First-principles data

compound  symmetry  case  theory  remark  result
hydroxyl-covered monoclinic HfO2(-111) with OH densities of 2.3 nm⁻² (terminal) and 2.3 nm⁻² (bridging)  -  adsorbed product of the step O-SiMe2(NMe2)* + H2O → O-SiMe2(OH)* + HNMe2 (earlier: SiMe2(NMe2)2 binds at O-H and loses NMe2 as HNMe2), surface coverage 0.76 nm⁻²  r²SCAN on r²SCAN+rVV10 geometries  the product may have lower forms  shift of the vacuum level by the adsorbate (relative to the adsorbate-free surface) -0.43 eV
pristine Mo(110)  -  C atom (bonded to 2 F and C, and to Mo of the surface) of intact adsorbed hexafluorobutadiene, surface coverage 0.89 nm⁻²  r²SCAN ΔSCF on r²SCAN+rVV10 geometries  its lab check passed, but had no case like this; at best metastable, as a reacted form is lower  core-level C 1s binding energy (from the Fermi level, calibrated to one measured line) 287.55 eV
CH3CCH2* → CH2CCH2* + H* on Al/Rh-terminated RhAl(110)  -  -  RPBE//rev-vdW-DF2  -  activation barrier from the adsorbed reactant 0.61 eV
a-InGaZnO4 model prepared by cooling at 270 K/ps  -  O atom (bonded to 2 In and 2 Ga; 3.72 Å from the defect) at interstitial H (charge -1; as a hydroxyl; nearest metals Ga at 2.5 Å, Zn at 2.6 Å, Zn at 2.7 Å, In at 2.7 Å and Zn at 2.8 Å)  LAK on r²SCAN geometries  such values missed their lab check; a learned potential made the glass; it may ionize in a larger cell; metals trap two of the electrons, and in HSE06 such forms are almost never as stable as charge +1; includes a lasting rearrangement of the glass  quadrupole coupling C_Q of ¹⁷O 4.05 MHz
wurtzite Ga0.75Sc0.25N doped with 8.33% B on the cation sites  -  zero external stress, random alloy modelled by one Ga32Sc12B4N48 SQS  DFT-PBEsol  not checked against measurements  electromechanical coupling kt² 7.4 %
a-Si3N4 with 4.3 NH2/nm² and 4.3 NH/nm²  -  tricarbonyl(trimethylenemethane)ruthenium adsorbed on a full inhibitor layer of pivalic acid (bound by tBuCOOH + NH2* → C5H9O2* + NH3; 3.4 per nm²), less one molecule per cell,, cell footprint 1.16 nm², gas pressure set to 10 Pa  transition-state theory on HSE06-D3(BJ)//r²SCAN+rVV10  not checked against measurements; one patch of a glass that a learned potential made; the slab has a lower form; with estimated vibrations  log10 of the equilibrium fractional coverage by the intact molecule, ignoring reactions (250 °C) -7.5
reaction Ta(HN(CH3)2)(N(CH3)2)N* → Ta(N(CH3)2)N* + HN(CH3)2* on N-terminated ε-TaN(10-11)  -  -  RPBE//rev-vdW-DF2  -  activation barrier from the adsorbed reactant 0.77 eV
AsGa  -  Pt_{Ga} center, total magnetic moment 2 μB for q = +1 and 3 μB for q = 0  DD-r²SCAN + one-dimensional multiphonon theory with HSE06 coupling  the spin is unsure; from an extrapolated curve; such values missed their lab check badly, and real capture can be far faster  direct multiphonon capture cross-section at 300 K (hole capture at charge 0) 3.9e-15 cm²
e + SnF2I → I + SnF2+ + 2e (dissociative ionization, gas phase)  -  -  B2GP-PLYP-D3(BJ)//ωB97X-D3(BJ)  not checked against measurements  thermochemical threshold energy at 0 K 11.65 eV
P4Zr7  C2/m  crystal structure from r²SCAN, cell edges b, c, a in order of increasing length  HSE06 + Boltzmann transport with a constant mean free path  the same calculation in r2SCAN missed its lab check; the mean Hall coefficient's sign depends on the scattering that is assumed; so anisotropic that a polycrystal's value can lie far from the mean  ordinary weak-field Hall coefficient at 295 K (negative if electron-like) (averaged over directions) -1.64 ×10⁻¹⁰ m³/C
Si-O bond breaking in silicon oxynitride (modeled by the cluster Si(NH2)3-OSiH3) by H2O with assistance from H3PO4 in aqueous solution  -  1 M etchant, 3 more waters treated explicitly, associative channel  ωB97M-V/SMD//B3LYP-D4  this method missed its lab check; the change with temperature is unreliable; probably overstates the barrier, as another protonated group would leave first  Gibbs energy barrier at 80 °C (largest rise from the reactants or any minimum reached first, even off the path) 100.7 kJ/mol; log10 of the Eyring rate per bond in s⁻¹ (80 °C, 1 mol/L of etchant) -2.0; Gibbs energy barrier at 160 °C (largest rise from the reactants or any minimum reached first, even off the path) 101.8 kJ/mol; log10 of the Eyring rate per bond in s⁻¹ (160 °C, 1 mol/L of etchant) 0.7
polar orthorhombic (Pca21) ZrO2 with Sc on 6.25% of the cation sites and compensating vacancies on 1.56% of the O sites  -  clamped to the polar phase's (001) plane at -1% biaxial strain, in its own lowest orientation, one quasi-random Zr30Sc2O63 cell  r²SCAN+rVV10  -  mean Bader charge of Sc 2.11 e; mean Bader charge of Zr 2.69 e; mean Bader charge of O -1.35 e
the reaction cyclo[C(CH2)CHCHCHCH]* → cyclo[C(CH)CHCHCHCH]* + H* on Rh(211)  -  -  r²SCAN+rVV10//rev-vdW-DF2  not checked against measurements; the slab's lower magnetic state isn't used  reaction energy (each species adsorbed separately) 0.23 eV
gas-phase dissociative ionization e⁻ + Mo(NtBu)Br → MoBr + NtBu⁺ (rearranged) + 2 e⁻  -  -  r²SCAN-D4//ωB97X-D3(BJ)  not checked against measurements  thermochemical threshold energy at 0 K 10.42 eV
the gas-phase reaction B(NEtMe)3 + H2O → B(NEtMe)2(OH) + HNEtMe  -  -  transition-state theory on r²SCAN-D4//PBE0-D3(BJ)  not checked against measurements; the barrier from the reactants' complex may be much higher  log10 of the rate per molecule in s⁻¹ under 100 Pa of the co-reactant (200 °C) -7.7; log10 of the rate per molecule in s⁻¹ under 100 Pa of the co-reactant (300 °C) -5.9; log10 of the rate per molecule in s⁻¹ under 100 Pa of the co-reactant (400 °C) -4.7
Ru(0001)-(2×2) with 0.25 ML of O in hcp sites  -  N atom (bonded to 2 H and C, and to Ru of the surface; donating 2 H bonds to O) of intact adsorbed tBuNH2, surface coverage 0.99 nm⁻²  PBEsol ΔSCF on r²SCAN+rVV10 geometries  its lab check passed, but had no case like this  core-level N 1s binding energy (from the Fermi level, calibrated to one measured line) 399.25 eV
Si  -  As_{Si}-Se_{Si} pair, charge +1, atom: As with 3 Si at 2.37 to 2.38 Å, part of the defect  PBEsol ΔSCF on r²SCAN geometries  such values missed their lab check; one k-point can split like atoms by about 0.3 eV  core-level As 3d binding-energy shift (relative to As on Si's site at charge +1) -1.00 eV
gas-phase formation of Rh(CH2CHCH2)2(NH2NH) and CH3CHCH2 from Rh(CH2CHCH2)3 and N2H4 by protonolysis  -  -  ωB97M-V//ωB97X-D3(BJ)  -  Eckart tunneling factor at the highest transition state (100 °C) 2.8; Eckart tunneling factor at the highest transition state (200 °C) 1.8; Eckart tunneling factor at the highest transition state (300 °C) 1.5; Eckart tunneling factor at the highest transition state (400 °C) 1.4
substrate-free Hf0.5Zr0.5O2 film with a thickness of 6 cation layers, cut parallel to the (001) plane of the polar Pca21 crystal  -  each surface loses 1 O per 26 Å² cell and gains 2 Cl per atom lost, polar direction c, Hf and Zr ordered in alternate layers, face polarities refer to the film as cut  HSE06 on r²SCAN+rVV10 geometries  not checked against measurements; the film left that phase as it relaxed, and what it became depends on the search; rough, as the bare film leaves this phase  energy change from the bare film (per O replaced by 2 Cl, taking up HCl and giving off H2O, negative if favorable) -0.730 eV
alpha-quartz O2Si  P3221  Nb_{Si} center, ground-state configuration in each charge state  DFT (r2SCAN)  not checked against measurements  relaxation volume (charge -1, Fermi level at the valence band top) 20.5 Å³; relaxation volume (charge -1, Fermi level at the conduction band bottom) 5.6 Å³
dissociation of SiHF* into SiH* and F* on Si-terminated hexagonal MoSi2(10-11)  -  -  r²SCAN+rVV10//rev-vdW-DF2  not checked against measurements  reaction energy (each species adsorbed separately) -0.22 eV
bare W(110) surface  -  HfCl4 adsorbed on a full inhibitor layer of 1-hexene (bound by BuCHCH2 → C6H11* + ½ H2; 3.4 per nm²), 1.48 nm² periodic slab model  transition-state theory on optB88-vdW//r²SCAN+rVV10  not checked against measurements; with estimated vibrations  Arrhenius activation energy of molecular desorption (250 °C) 0.55 eV; log10 of the rate constant of molecular desorption in s⁻¹ (150 °C) 9.9; log10 of the rate constant of molecular desorption in s⁻¹ (250 °C) 11.2; log10 of the rate constant of molecular desorption in s⁻¹ (350 °C) 12.0
amorphous gallium zinc oxide with an atomic Ga:Zn ratio of 1:2  -  H atom (neighbours Ga at 1.68 Å (which has 3 O), Zn at 1.71 Å (3 O); nearest O at 2.71 and 2.84 Å) at an O vacancy holding one H (charge -1; as H on metal; the missing O was bonded to 2 Ga and 1 Zn; nearest metals Zn at 1.6 Å, Ga at 1.8 Å, Zn at 3.0 Å, Ga at 3.2 Å and Zn at 3.3 Å)  HSE06 on r²SCAN geometries  such values missed their lab check, which had only other elements; a learned potential made the glass; metals trap two of the electrons, and in HSE06 such forms are almost never as stable as charge +1  quadrupole coupling C_Q of ²H 0.083 MHz; field-gradient asymmetry η 0.13
H-terminated Si(001)-(2×1) except at the reaction site  -  reaction SiH3Cl(g) → SiH2Cl* + H* (dissociative adsorption) at the two atoms of one dimer (bare Ge and bare Ge), 2.36 nm² simulation cell  RPBE//r²SCAN+rVV10  r2SCAN+rVV10 missed its lab check on barriers  activation barrier (from the adsorbed state) 0.51 eV; transition-state energy (relative to the separated reactants) 0.57 eV; reverse barrier 1.66 eV; overall barrier (largest rise from any state to a later one) 0.57 eV
Ti(0001) with 0.8×10¹⁴ Cl/cm² on its terrace  -  etch step *TiCl + *Cl → TiCl2(g) (the Ti is an adatom, and takes Cl from the terrace), in-plane supercell area: 1.19 nm2  r²SCAN+rVV10  r2SCAN+rVV10's magnetism here may be an artefact; the saddle may be that of another motion  zero-point correction to the activation barrier -0.01 eV
amorphous InGaZnO_x (In/Ga/Zn molar ratio 10/1/1)  -  O atom (bonded to 4 In; 3.57 Å from the defect) at interstitial H (charge -1; as H on metal; nearest metals In at 1.8 Å, In at 1.9 Å, Ga at 3.1 Å, Ga at 3.3 Å and In at 3.3 Å)  DFT (r2SCAN)  such values missed their lab check; a learned potential made the glass; usually not the lowest form at this charge; includes a lasting rearrangement of the glass  quadrupole coupling C_Q of ¹⁷O 2.64 MHz; field-gradient asymmetry η 0.74
diamond (C)  -  O_{i} center, neutral charge state, defect density 1×10²⁰ cm⁻³  PBEsol (partly with r²SCAN force constants) + T-matrix and Boltzmann transport  the same calculation in r2SCAN missed its lab check; from a small supercell, whose images affect the defect strongly  mean phonon-defect scattering rate (4 THz) 140 ns⁻¹; mean phonon-defect scattering rate (6 THz) 1.0 ns⁻¹; mean phonon-defect scattering rate (8 THz) 2.7 ns⁻¹; mean phonon-defect scattering rate (12 THz) 47 ns⁻¹; mean phonon-defect scattering rate (16 THz) 74 ns⁻¹; mean phonon-defect scattering rate (24 THz) 81 ns⁻¹
RP-phase Sr4Ti3O10  -  stress-free, space group Cmce  r²SCAN+rVV10  not checked against measurements; its symmetry isn't settled  share of O in the valence band edge 0.98; share of Ti in the conduction band edge 0.95
amorphous InGaZnO_x (In/Ga/Zn molar ratio 1/3/6)  -  O atom (of those within 4 Å) whose 1s level changes most at an O vacancy (charge +2)  r²SCAN ΔSCF  not checked against measurements; a learned potential made the glass; some sites aren't minima in HSE06; some sites include a lasting rearrangement of the glass  scatter (1σ) of the core-level O 1s binding-energy shift (over 17 sites) 0.47 eV
the reaction SiN* → N* + Si* on Al-terminated γ-TiAl(110)  -  -  r²SCAN+rVV10//rev-vdW-DF2  the same calculation in rev-vdW-DF2 missed its lab check; the slab's lower magnetic state isn't used  activation barrier from the adsorbed reactant 0.33 eV
InP (F-43m) with 6.25% of the In atoms replaced by C (1.2×10²¹ cm⁻³)  -  periodic array of neutral dopants, at the undoped r2SCAN+rVV10 lattice, site symmetry 3m, no spin-orbit coupling  DFT (r2SCAN)  not checked against measurements; another form is close in energy, and other methods may prefer it; other states lie between the host-like edges  calculated change in the band gap on doping (between the host-like band edges) -0.424 eV
P-4m2 Si3Ge doped with 1.5×10²¹ cm⁻³ Al (12.5% of the Ge sites)  -  ordered alloy, periodic dopants in charge state q = 0, undoped lattice parameters from r2SCAN, w/o SOC  HSE06 on r²SCAN geometries  not checked against measurements  shift on doping of the lowest level into which the conduction band edge splits 0.105 eV; spectral weight of the lowest level into which the conduction band edge splits 89 %; shift on doping of the second-lowest level into which the conduction band edge splits 0.404 eV; spectral weight of the second-lowest level into which the conduction band edge splits 8 %